{"compound": "Sr2YCu2NiO7", "space_group": "Ima2", "method": "r2SCAN+U", "formation energy [eV per atom]": -2.17}
{"compound": "Ca2In9Ga", "space_group": "P4/mmm", "method": "r2SCAN meta-GGA", "formation energy [eV per atom]": -0.24}
{"compound": "Pt2Ta9S6", "space_group": "P-62m", "method": "r2SCAN meta-GGA", "formation energy [eV per atom]": -0.86}
{"compound": "Zr2IrZn", "space_group": "P2_1/m", "method": "r2SCAN meta-GGA", "formation energy [eV per atom]": -0.69}
{"compound": "Ba6Pd2S", "space_group": "P2_1/c", "method": "r2SCAN meta-GGA", "formation energy [eV per atom]": -0.75}
{"compound": "K2NiIO6", "space_group": "C2/m", "method": "r2SCAN meta-GGA", "formation energy [eV per atom]": -1.04}
{"compound": "Y3CuGe3", "space_group": "C2/m", "method": "r2SCAN meta-GGA", "formation energy [eV per atom]": -0.85}
{"compound": "TiTaNi", "space_group": "Fmmm", "method": "r2SCAN meta-GGA", "formation energy [eV per atom]": -0.26}
{"compound": "Mg4InSn4", "space_group": "I4/m", "method": "r2SCAN meta-GGA", "formation energy [eV per atom]": -0.01}
{"compound": "Pd5Pt6Zn", "space_group": "Immm", "method": "r2SCAN meta-GGA", "formation energy [eV per atom]": -0.15}
{"compound": "V7Ge", "space_group": "Pm-3", "method": "r2SCAN meta-GGA", "formation energy [eV per atom]": -0.20}
{"compound": "RhIrZnSn", "space_group": "F-43m", "method": "r2SCAN meta-GGA", "formation energy [eV per atom]": -0.35}
{"compound": "CsNpBr4", "space_group": "Cmcm", "method": "r2SCAN+U", "formation energy [eV per atom]": -1.98}
{"compound": "In3Bi", "space_group": "Immm", "method": "r2SCAN+rVV10", "formation energy [eV per atom]": 0.05}
{"compound": "Ba3MgPt2O9", "space_group": "P-3m1", "method": "r2SCAN meta-GGA", "formation energy [eV per atom]": -1.94}
{"compound": "Ba3Ag3Al", "space_group": "C2/m", "method": "r2SCAN meta-GGA", "formation energy [eV per atom]": -0.24}
{"compound": "PbAlPuO6", "space_group": "P-31c", "method": "r2SCAN meta-GGA", "formation energy [eV per atom]": -2.31}
{"compound": "NiTe", "space_group": "P4/nmm", "experiment": "NiTe (NiAs type, P63/mmc): formation enthalpy = -8.52 kcal/mol (298 K)", "method": "r2SCAN+rVV10", "formation energy [eV per atom]": -0.17}
{"compound": "La2CoGe3", "space_group": "P6/mmm", "method": "r2SCAN meta-GGA", "formation energy [eV per atom]": -0.74}
{"compound": "Fe2ZnC", "space_group": "R-3m", "method": "r2SCAN meta-GGA", "formation energy [eV per atom]": 0.17}
{"compound": "BaSrZnSe3", "space_group": "Pnma", "method": "r2SCAN+rVV10", "formation energy [eV per atom]": -1.86}
{"compound": "Rb2MnS3", "space_group": "Cmce", "method": "r2SCAN+rVV10", "formation energy [eV per atom]": -1.10}
{"compound": "MgRuGa", "space_group": "I4mm", "method": "r2SCAN meta-GGA", "formation energy [eV per atom]": -0.26}
{"compound": "Y5Rh2", "space_group": "C2/c", "method": "r2SCAN meta-GGA", "formation energy [eV per atom]": -0.59}